Calculated properties

amorphous HfO2 surface at a coverage of 6.7 F atoms per nm², surface Hf atom (bonded to 5 F and O, and to Cl of the adsorbate; 1.7 Å below the adsorbate-free surface's top heavy atom) beside reacted SiCl4 (split into Cl3Si (on O) and Cl (on Hf)), adsorbate coverage of 0.84 per nm² by HSE06 ΔSCF on r²SCAN+rVV10 geometries (remark: its lab check passed, but had no case like this; one small patch, and a learned potential made the glass; the surface is metastable, as it has a lower form; its calibration, in a metal, may not carry over; other products may be lower; less sure for a transition metal in a compound) -> core-level Hf 4f7/2 binding energy (from the vacuum level of the adsorbate-free surface, calibrated to one measured line) 23.09 eV